Computed values

Crystal  System  Method  Remark  Overall energy barrier without zero-point correction [eV]
O penetration into Ru(101̄1)  O areal density 1.5 nm⁻², from the energetically preferred site in the top 2.15 Å to that 2.15–4.3 Å below the surface  BEEF-vdW on rescaled rev-vdW-DF2 geometries  the same calculation in rev-vdW-DF2 missed its lab check  2.15